First-principles data

crystal, case, method, remark, result
pair of neutral S and Ga atoms in vacuum, "lowest electronic state found, classical scattering by the repulsive part of the potential, S striking Ga at rest, by laboratory energy", scalar-relativistic r²SCAN, not checked against measurements, nuclear stopping cross section at 146 eV 202 eV Å²; nuclear stopping cross section at 438 eV 355 eV Å²; nuclear stopping cross section at 1460 eV 618 eV Å²; nuclear stopping cross section at 4379 eV 876 eV Å²
pair of neutral S and Hg atoms in vacuum, "lowest electronic state found, classical scattering by the repulsive part of the potential, S striking Hg at rest, by laboratory energy", scalar-relativistic r²SCAN, not checked against measurements, nuclear stopping cross section at 116 eV 116 eV Å²; nuclear stopping cross section at 348 eV 218 eV Å²; nuclear stopping cross section at 1160 eV 397 eV Å²; nuclear stopping cross section at 3479 eV 606 eV Å²
an isolated pair of neutral Si and Hg atoms, "lowest electronic state found, classical scattering by the repulsive part of the potential, Hg striking Si at rest, by laboratory energy", scalar-relativistic r²SCAN, not checked against measurements, nuclear stopping cross section at 814 eV 721 eV Å²; nuclear stopping cross section at 2443 eV 1350 eV Å²; nuclear stopping cross section at 8142 eV 2370 eV Å²; nuclear stopping cross section at 24427 eV 3570 eV Å²
an isolated pair of neutral N and Mg atoms, "lowest electronic state found, classical scattering by the repulsive part of the potential, Mg striking N at rest, by laboratory energy", scalar-relativistic r²SCAN, not checked against measurements, nuclear stopping cross section at 274 eV 221 eV Å²; nuclear stopping cross section at 821 eV 334 eV Å²; nuclear stopping cross section at 2735 eV 473 eV Å²; nuclear stopping cross section at 8206 eV 513 eV Å²
pair of neutral Cu and Lu atoms in vacuum, "lowest electronic state found, classical scattering by the repulsive part of the potential, Cu striking Lu at rest, by laboratory energy", scalar-relativistic r²SCAN, not checked against measurements, nuclear stopping cross section at 136 eV 217 eV Å²; nuclear stopping cross section at 409 eV 424 eV Å²; nuclear stopping cross section at 1363 eV 827 eV Å²; nuclear stopping cross section at 4090 eV 1400 eV Å²
pair of neutral Ni and Ge atoms in vacuum, "lowest electronic state found, classical scattering by the repulsive part of the potential, Ge striking Ni at rest, by laboratory energy", scalar-relativistic r²SCAN, not checked against measurements, nuclear stopping cross section at 224 eV 391 eV Å²; nuclear stopping cross section at 671 eV 753 eV Å²; nuclear stopping cross section at 2237 eV 1350 eV Å²; nuclear stopping cross section at 6712 eV 2040 eV Å²
pair of neutral He and Si atoms in vacuum, "lowest electronic state found, classical scattering by the repulsive part of the potential, He striking Si at rest, by laboratory energy", scalar-relativistic r²SCAN, not checked against measurements, nuclear stopping cross section at 114 eV 27.7 eV Å²; nuclear stopping cross section at 343 eV 36.2 eV Å²; nuclear stopping cross section at 1143 eV 36.0 eV Å²; nuclear stopping cross section at 3428 eV 30.9 eV Å²
pair of neutral He and Na atoms in vacuum, "lowest electronic state found, classical scattering by the repulsive part of the potential, He striking Na at rest, by laboratory energy", scalar-relativistic r²SCAN, not checked against measurements, nuclear stopping cross section at 117 eV 28.8 eV Å²; nuclear stopping cross section at 352 eV 31.6 eV Å²; nuclear stopping cross section at 1174 eV 33.0 eV Å²; nuclear stopping cross section at 3522 eV 27.8 eV Å²
pair of neutral Se and Tl atoms in vacuum, "lowest electronic state found, classical scattering by the repulsive part of the potential, Se striking Tl at rest, by laboratory energy", scalar-relativistic r²SCAN, not checked against measurements, nuclear stopping cross section at 139 eV 281 eV Å²; nuclear stopping cross section at 416 eV 550 eV Å²; nuclear stopping cross section at 1386 eV 1050 eV Å²; nuclear stopping cross section at 4159 eV 1730 eV Å²
pair of neutral Ni and Ta atoms in vacuum, "lowest electronic state found, classical scattering by the repulsive part of the potential, Ta striking Ni at rest, by laboratory energy", scalar-relativistic r²SCAN, not checked against measurements, nuclear stopping cross section at 408 eV 596 eV Å²; nuclear stopping cross section at 1225 eV 1190 eV Å²; nuclear stopping cross section at 4083 eV 2340 eV Å²; nuclear stopping cross section at 12249 eV 3960 eV Å²
an isolated pair of neutral Xe and Re atoms, "lowest electronic state found, classical scattering by the repulsive part of the potential, Xe striking Re at rest, by laboratory energy", scalar-relativistic r²SCAN, not checked against measurements, nuclear stopping cross section at 171 eV 489 eV Å²; nuclear stopping cross section at 512 eV 949 eV Å²; nuclear stopping cross section at 1705 eV 1810 eV Å²; nuclear stopping cross section at 5115 eV 3040 eV Å²
pair of neutral H and F atoms in vacuum, "lowest electronic state found, classical scattering by the repulsive part of the potential, H striking F at rest, by laboratory energy", scalar-relativistic r²SCAN, not checked against measurements, nuclear stopping cross section at 105 eV 3.65 eV Å²; nuclear stopping cross section at 316 eV 4.70 eV Å²; nuclear stopping cross section at 1053 eV 4.26 eV Å²
pair of neutral V and Ga atoms in vacuum, "lowest electronic state found, classical scattering by the repulsive part of the potential, Ga striking V at rest, by laboratory energy", scalar-relativistic r²SCAN, not checked against measurements, nuclear stopping cross section at 237 eV 414 eV Å²; nuclear stopping cross section at 711 eV 744 eV Å²; nuclear stopping cross section at 2369 eV 1260 eV Å²; nuclear stopping cross section at 7106 eV 1960 eV Å²
an isolated pair of neutral Ir atoms, "lowest electronic state found, classical scattering by the repulsive part of the potential, Ir striking Ir at rest, by laboratory energy", scalar-relativistic r²SCAN, not checked against measurements, nuclear stopping cross section at 200 eV 524 eV Å²; nuclear stopping cross section at 600 eV 1090 eV Å²; nuclear stopping cross section at 2000 eV 2230 eV Å²; nuclear stopping cross section at 6000 eV 3950 eV Å²
pair of neutral Cl and Zn atoms in vacuum, "lowest electronic state found, classical scattering by the repulsive part of the potential, Cl striking Zn at rest, by laboratory energy", scalar-relativistic r²SCAN, not checked against measurements, nuclear stopping cross section at 154 eV 224 eV Å²; nuclear stopping cross section at 463 eV 394 eV Å²; nuclear stopping cross section at 1542 eV 693 eV Å²; nuclear stopping cross section at 4627 eV 992 eV Å²
pair of neutral Li and Os atoms in vacuum, "lowest electronic state found, classical scattering by the repulsive part of the potential, Li striking Os at rest, by laboratory energy", scalar-relativistic r²SCAN, not checked against measurements, nuclear stopping cross section at 104 eV 14.5 eV Å²; nuclear stopping cross section at 311 eV 24.1 eV Å²; nuclear stopping cross section at 1036 eV 36.8 eV Å²; nuclear stopping cross section at 3109 eV 46.9 eV Å²
pair of neutral Ca and Tc atoms in vacuum, "lowest electronic state found, classical scattering by the repulsive part of the potential, Tc striking Ca at rest, by laboratory energy", scalar-relativistic r²SCAN, not checked against measurements, nuclear stopping cross section at 344 eV 545 eV Å²; nuclear stopping cross section at 1033 eV 1020 eV Å²; nuclear stopping cross section at 3443 eV 1860 eV Å²; nuclear stopping cross section at 10329 eV 2750 eV Å²
pair of neutral S and Re atoms in vacuum, "lowest electronic state found, classical scattering by the repulsive part of the potential, S striking Re at rest, by laboratory energy", scalar-relativistic r²SCAN, not checked against measurements, nuclear stopping cross section at 117 eV 118 eV Å²; nuclear stopping cross section at 352 eV 222 eV Å²; nuclear stopping cross section at 1172 eV 395 eV Å²; nuclear stopping cross section at 3517 eV 608 eV Å²
an isolated pair of neutral He and Rb atoms, "lowest electronic state found, classical scattering by the repulsive part of the potential, Rb striking He at rest, by laboratory energy", scalar-relativistic r²SCAN, not checked against measurements, nuclear stopping cross section at 2235 eV 323 eV Å²; nuclear stopping cross section at 6706 eV 454 eV Å²; nuclear stopping cross section at 22353 eV 551 eV Å²; nuclear stopping cross section at 67059 eV 572 eV Å²
pair of neutral Si and Te atoms in vacuum, "lowest electronic state found, classical scattering by the repulsive part of the potential, Si striking Te at rest, by laboratory energy", scalar-relativistic r²SCAN, not checked against measurements, nuclear stopping cross section at 122 eV 150 eV Å²; nuclear stopping cross section at 366 eV 265 eV Å²; nuclear stopping cross section at 1220 eV 455 eV Å²; nuclear stopping cross section at 3660 eV 647 eV Å²
an isolated pair of neutral Ta and Bi atoms, "lowest electronic state found, classical scattering by the repulsive part of the potential, Bi striking Ta at rest, by laboratory energy", scalar-relativistic r²SCAN, not checked against measurements, nuclear stopping cross section at 215 eV 651 eV Å²; nuclear stopping cross section at 646 eV 1270 eV Å²; nuclear stopping cross section at 2155 eV 2470 eV Å²; nuclear stopping cross section at 6465 eV 4310 eV Å²
pair of neutral Zr and Mo atoms in vacuum, "lowest electronic state found, classical scattering by the repulsive part of the potential, Mo striking Zr at rest, by laboratory energy", scalar-relativistic r²SCAN, not checked against measurements, nuclear stopping cross section at 205 eV 457 eV Å²; nuclear stopping cross section at 616 eV 920 eV Å²; nuclear stopping cross section at 2052 eV 1750 eV Å²; nuclear stopping cross section at 6155 eV 2740 eV Å²
pair of neutral S and In atoms in vacuum, "lowest electronic state found, classical scattering by the repulsive part of the potential, In striking S at rest, by laboratory energy", scalar-relativistic r²SCAN, not checked against measurements, nuclear stopping cross section at 458 eV 624 eV Å²; nuclear stopping cross section at 1374 eV 1140 eV Å²; nuclear stopping cross section at 4581 eV 2020 eV Å²
an isolated pair of neutral Rb and La atoms, "lowest electronic state found, classical scattering by the repulsive part of the potential, Rb striking La at rest, by laboratory energy", scalar-relativistic r²SCAN, not checked against measurements, nuclear stopping cross section at 162 eV 449 eV Å²; nuclear stopping cross section at 485 eV 812 eV Å²; nuclear stopping cross section at 1615 eV 1430 eV Å²; nuclear stopping cross section at 4846 eV 2280 eV Å²